Calculations on Ba-doped, O-deficient tetragonal HfO2 (P42/nmc) with Ba on 6.25% of cation sites and compensating vacancies on 3.12% of O sites (clamped to the polar phase's (001) plane at 0% biaxial strain, in its own lowest orientation, one quasi-random Hf30Ba2O62 cell) with r2SCAN (remark: the same calculation in r2SCAN+rVV10 missed its lab check; the tetragonal cell is distorted, and is tetragonal only on average) yield a total energy difference with respect to the Pca2_1 ferroelectric film of 21.0 meV per formula unit. Calculations on cerium-doped HfO2, monoclinic P21/c polymorph, 12.5% cation-site doping (clamped to the polar phase's (111) plane at +2% biaxial strain, in its own lowest orientation, one quasi-random Hf28Ce4O64 cell) with LDA (remark: not checked against measurements) yield a total energy difference with respect to the Pca2_1 ferroelectric film of 4.7 meV per formula unit. With r2SCAN+rVV10, we obtain for Ga-doped, O-deficient tetragonal Hf0.5Zr0.5O2 (P42/nmc) with Ga on 12.5% of cation sites and compensating vacancies on 3.12% of O sites (clamped to the polar phase's (111) plane at +2% biaxial strain, in its own lowest orientation, one quasi-random Hf14Zr14Ga4O62 cell) (remark: this method missed its lab check; the polar phase is strongly distorted; the tetragonal cell is distorted, and is tetragonal only on average) a total energy difference with respect to the Pca2_1 ferroelectric film of -27.0 meV per formula unit. Calculations on Lu-doped, O-deficient tetragonal ZrO2 (P42/nmc) with Lu on 6.25% of cation sites and compensating vacancies on 1.56% of O sites (clamped to the polar phase's (111) plane at 0% biaxial strain, in its own lowest orientation, one quasi-random Zr30Lu2O63 cell) with HSE06 on r2SCAN+rVV10 geometries (remark: the same calculation in r2SCAN+rVV10 missed its lab check) yield a total energy difference with respect to the Pca2_1 ferroelectric film of 10.3 meV per formula unit. Calculations on calcium-doped HfO2, monoclinic P21/c polymorph, 6.25% cation-site substitution, 3.12% of O sites vacant as compensation (clamped to the polar phase's (001) plane at +2% biaxial strain, in its own lowest orientation, one quasi-random Hf30Ca2O62 cell) with HSE06 on r2SCAN+rVV10 geometries (remark: not checked against measurements) yield a total energy difference with respect to the Pca2_1 ferroelectric film of -75.1 meV per formula unit. Calculations on the non-polar Pbcn phase of HfO2 with 6.25% of the cations replaced by Er and 1.56% of the O sites vacant for charge compensation (clamped to the polar phase's (001) plane at -2% biaxial strain, in its own lowest orientation, one quasi-random Hf30Er2O63 cell) with PBEsol (remark: not checked against measurements) yield a total energy difference with respect to the Pca2_1 ferroelectric film of 54.4 meV per formula unit. With LDA, we obtain for Sn-substituted Pbca ZrO2 (antipolar orthorhombic), Sn/(all cations) = 6.25% (clamped to the polar phase's (001) plane at -2% biaxial strain, in its own lowest orientation, one quasi-random Zr30Sn2O64 cell) (remark: not checked against measurements) a total energy difference with respect to the Pca2_1 ferroelectric film of -40.7 meV per formula unit. Calculations on barium-doped Hf0.5Zr0.5O2, monoclinic P21/c polymorph, 6.25% cation-site substitution, 3.12% of O sites vacant as compensation (clamped to the polar phase's (001) plane at +2% biaxial strain, in its own lowest orientation, one quasi-random Hf15Zr15Ba2O62 cell) with PBEsol (remark: not checked against measurements) yield a total energy difference with respect to the Pca2_1 ferroelectric film of -41.1 meV per formula unit. Calculations on HfO2 + 6.25 at.% Gd (cation basis), orthorhombic Pbca, antipolar, with 1.56% of O sites empty to balance the dopant charge (clamped to the polar phase's (001) plane at 0% biaxial strain, in its own lowest orientation, one quasi-random Hf30Gd2O63 cell) with LDA (remark: not checked against measurements) yield a total energy difference with respect to the Pca2_1 ferroelectric film of -11.3 meV per formula unit. With r2SCAN+rVV10, we obtain for Hf0.5Zr0.5O2 + 6.25 at.% Lu (cation basis), orthorhombic Pbca, antipolar, with 1.56% of O sites empty to balance the dopant charge (clamped to the polar phase's (111) plane at -2% biaxial strain, in its own lowest orientation, one quasi-random Hf15Zr15Lu2O63 cell) (remark: not checked against measurements) a total energy difference with respect to the Pca2_1 ferroelectric film of -15.4 meV per formula unit. Calculations on vacancy-compensated Ba-doped Pca2₁ Hf0.5Zr0.5O2, Ba on 3.12% of cation sites and vacancies on 1.56% of O sites (clamped to the polar phase's (001) plane at -3% biaxial strain, in its own lowest orientation, one quasi-random Zr16Hf15BaO63 cell) with r2SCAN (remark: not checked against measurements) yield a total energy difference with respect to the Pca2_1 ferroelectric film of -58.9 meV per formula unit. Calculations on HfO2 + 12.5 at.% Sc (cation basis), orthorhombic Pbca, antipolar, with 3.12% of O sites empty to balance the dopant charge (clamped to the polar phase's (111) plane at +2% biaxial strain, in its own lowest orientation, one quasi-random Hf28Sc4O62 cell) with HSE06 on r2SCAN+rVV10 geometries (remark: not checked against measurements) yield a total energy difference with respect to the Pca2_1 ferroelectric film of -2.5 meV per formula unit. With HSE06 on r2SCAN+rVV10 geometries, we obtain for P42/nmc HfO2 containing 3.12% uncompensated V_O per O site (clamped to the polar phase's (111) plane at +2% biaxial strain, in its own lowest orientation, Hf32O62 cell) (remark: the same calculation in r2SCAN+rVV10 missed its lab check; the tetragonal cell is distorted, and is tetragonal only on average) a total energy difference with respect to the Pca2_1 ferroelectric film of 52.5 meV per formula unit. With HSE06 on r2SCAN+rVV10 geometries, we obtain for antipolar orthorhombic (Pbca) ZrO2 with Nd on 6.25% of the cation sites and compensating vacancies on 1.56% of the O sites (clamped to the polar phase's (001) plane at +2% biaxial strain, in its own lowest orientation, one quasi-random Zr30Nd2O63 cell) (remark: not checked against measurements) a total energy difference with respect to the Pca2_1 ferroelectric film of -4.7 meV per formula unit. With HSE06 on r2SCAN+rVV10 geometries, we obtain for HfO2 + 6.25 at.% Sc (cation basis), orthorhombic Pbca, antipolar, with 1.56% of O sites empty to balance the dopant charge (clamped to the polar phase's (111) plane at +3% biaxial strain, in its own lowest orientation, one quasi-random Hf30Sc2O63 cell) (remark: not checked against measurements) a total energy difference with respect to the Pca2_1 ferroelectric film of 13.7 meV per formula unit. Calculations on vacancy-compensated Er-doped Pca2₁ Hf0.5Zr0.5O2, Er on 6.25% of cation sites and vacancies on 1.56% of O sites (clamped to the polar phase's (001) plane at +2% biaxial strain, in its own lowest orientation, one quasi-random Hf15Zr15Er2O63 cell) with r2SCAN (remark: not checked against measurements) yield a total energy difference with respect to the Pca2_1 ferroelectric film of -14.5 meV per formula unit. Calculations on Be-doped, O-deficient tetragonal ZrO2 (P42/nmc) with Be on 3.12% of cation sites and compensating vacancies on 1.56% of O sites (clamped to the polar phase's (111) plane at -2% biaxial strain, in its own lowest orientation, one quasi-random Zr31BeO63 cell) with PBEsol (remark: the same calculation in r2SCAN+rVV10 missed its lab check) yield a total energy difference with respect to the Pca2_1 ferroelectric film of -31.4 meV per formula unit. With LDA, we obtain for HfO2 + 12.5 at.% Al (cation basis), orthorhombic Pbca, antipolar, with 3.12% of O sites empty to balance the dopant charge (clamped to the polar phase's (111) plane at 0% biaxial strain, in its own lowest orientation, one quasi-random Hf28Al4O62 cell) (remark: not checked against measurements; a more distorted form of the stress-free polar phase is lower) a total energy difference with respect to the Pca2_1 ferroelectric film of -4.3 meV per formula unit. Calculations on La-doped, O-deficient tetragonal HfO2 (P42/nmc) with La on 12.5% of cation sites and compensating vacancies on 3.12% of O sites (clamped to the polar phase's (111) plane at 0% biaxial strain, in its own lowest orientation, one quasi-random Hf28La4O62 cell) with LDA (remark: the same calculation in r2SCAN+rVV10 missed its lab check; the tetragonal cell is distorted, and is tetragonal only on average; nearer to cubic than to tetragonal) yield a total energy difference with respect to the Pca2_1 ferroelectric film of -24.8 meV per formula unit. With HSE06 on r2SCAN+rVV10 geometries, we obtain for Hf0.5Zr0.5O2 + 12.5 at.% Gd (cation basis), orthorhombic Pbca, antipolar, with 3.12% of O sites empty to balance the dopant charge (clamped to the polar phase's (111) plane at -2% biaxial strain, in its own lowest orientation, one quasi-random Hf14Zr14Gd4O62 cell) (remark: not checked against measurements) a total energy difference with respect to the Pca2_1 ferroelectric film of 6.9 meV per formula unit.